r2SCAN gives Mo2NbN3 (space group P-6, hexagonal) (uniaxial [0001] strain of -0.75%) a theoretical band gap of 0.00 eV.
LDA predicts that AgGaO2 (space group R3m) (remark: doubtful: it includes the strain energy of another functional's geometry) has an energy relative to the I-42d structure of -123.0 meV/atom.
r2SCAN+D3(BJ) gives ordered In0.5Ga0.5S (space group R3m, rhombohedral) a shear modulus (Hill average) of 23.35 GPa, a Young's modulus (Hill average) of 58.25 GPa, an elastic constant C11 of 100.7 GPa, an elastic constant C12 of 29.53 GPa and an elastic constant C13 of 11.95 GPa.
PBE gives Ti3Si3N8 (space group P-6, hexagonal) (remark: without LO-TO splitting) a highest zone-center phonon of 930 cm-1.
PBEsol predicts that InB2N3 (space group P3m1, trigonal) has a lattice constant a of 2.847 Å, a lattice constant c of 14.80 Å, a density of 5.707 g/cm³, a mean distance to the nearest neighbour of 1.623 Å, a shortest distance from B to its first shell of neighbours of 1.465 Å and a longest distance from B to its first shell of neighbours of 1.721 Å.
PBE predicts that LiInTe2 (space group I4/mcm, tetragonal) (remark: without LO-TO splitting) has a highest zone-center phonon of 185 cm-1.
revPBE gives NiAl2 (space group P21/m, monoclinic) a density of states within about 0.2 eV of the Fermi level of 0.473 states/eV per atom.
optB86b-vdW gives Cs2AuPBr6 (space group P4/mmm, tetragonal) (remark: doubtful: the k-mesh, or the interpolation on it, may be too coarse) a density of states within about 0.2 eV of the Fermi level of 0.143 states/eV per atom.